Calculated properties

marcasite-type RuSb2, element: Sb / r²SCAN+rVV10, harmonic / RMS displacement of Sb along one axis at 298 K (r2SCAN+rVV10): 0.064 Å